Calculated properties

Compound	Space group	System	Functional	Result
MgAlSiP3	Cm	-	DFT-r2SCAN	bulk modulus 82 GPa
chalcopyrite ZGP	I$\bar{4}$2d	temperature: 300, mass of: Ge, mass: 28.1	Boltzmann equation in r2SCAN, with Ge's mass set to 28.1	share of the lattice thermal conductivity that is tunnelling between modes at 300 K by the Boltzmann equation in r2SCAN, with one element's mass changed 0.59 %; share of the heat-carrying phonons' scattering that is by four-phonon collisions at 300 K by the Boltzmann equation in r2SCAN, with one element's mass changed 6.3 %; free path beyond which half of the heat is carried at 300 K by the Boltzmann equation in r2SCAN, with one element's mass changed 676.1 nm; lattice thermal conductivity along a at 300 K by the Boltzmann equation in r2SCAN, with one element's mass changed 28.36 W/(m K); lattice thermal conductivity along b at 300 K by the Boltzmann equation in r2SCAN, with one element's mass changed 28.36 W/(m K); lattice thermal conductivity along c at 300 K by the Boltzmann equation in r2SCAN, with one element's mass changed 29.73 W/(m K)